First-principles data

Sn₂Se₃S in No. 6 / HSE06 / theoretical direct band gap: 1.50 eV / theoretical electronic band gap Eg with SOC included: 1.33 eV / theoretical minimum direct band gap with spin-orbit coupling: 1.47 eV
Tl₂CaMnBr₆ in No. 148 / HSE06 / theoretical direct band gap: 4.59 eV / theoretical electronic band gap Eg with SOC included: 4.25 eV
MgZnGeO₄ in No. 91 / r2SCAN / theoretical direct band gap: 2.93 eV
ZnBr₂ (zinc dibromide) in No. 142 / HSE06 / theoretical direct band gap: 4.52 eV / theoretical electronic band gap Eg with SOC included: 4.34 eV / theoretical minimum direct band gap with spin-orbit coupling: 4.34 eV